HfZrO4 (Pc), La–Ti complex (La_{Zr}–Ti_{Hf}), polar orthorhombic phase, alternating Hf/Zr (001) layers, charge state -1
functional: r2SCAN
remark: such values missed their lab check
initial-state O 1s core-level binding-energy shift relative to the perfect crystal, averaged over 2 atoms 3.2 Å from the defect center: -0.43 eV
initial-state O 1s core-level shift ΔEB with respect to the perfect crystal for the atom at 3.4 Å from the defect centre: 0.06 eV
initial-state O 1s core-level shift ΔEB with respect to the perfect crystal for the atom at 3.5 Å from the defect centre: -0.38 eV
initial-state O 1s ΔBE referenced to the defect-free host (1 atom, distance to defect center 3.8 Å, algebraic minimum over 2 nonequivalent sites at that distance): -0.26 eV
O 1s BE(defective) − BE(pristine), initial state only, single atom, higher-valued of 2 kinds of site at 3.8 Å from the defect centre: -0.03 eV
initial-state O 1s core-level shift ΔEB with respect to the perfect crystal for the atom at 3.9 Å from the defect centre: -0.36 eV